crystal	symmetry	case	functional	result
CdZn2Se3	P3m1, trigonal	P = 4.5 GPa	HISS	calculated energy gap 2.47 eV
BaCdOS	P63mc	-	DFT (PBEsol)	calculated lowest direct band-gap energy E_dir 1.918 eV
LiNa2AgI4	I-42m, tetragonal	-	r2SCAN meta-GGA	E_f -1.23 eV atom⁻¹
InAl2NP2	I-4m2, tetragonal	sheared by +0.75% between the [100] and [001] axes	mTASK	calculated energy gap 1.20 eV
Mo2S3Te	Pm, monoclinic	-	r²SCAN+D3(BJ)	mass density 5.777 g/cm³; mean NN distance 2.451 Å; lattice constant a 5.612 Å; unit-cell edge length b 3.259 Å; length of lattice vector c 6.777 Å; interaxial angle β in the conventional cell 105.5 deg
Ca2SnF8	C2/m, monoclinic	-	MS-B86bl	calculated energy gap 5.01 eV
MnRh2Ga	Fm-3m	-0.75% uniaxial strain along [001]	r2SCAN meta-GGA	V/N 13.6 Å3/atom
AuPd2In	I4/mmm, tetragonal	-	r2SCAN meta-GGA	electron-phonon resistivity at 300 K 4.2 μΩ-cm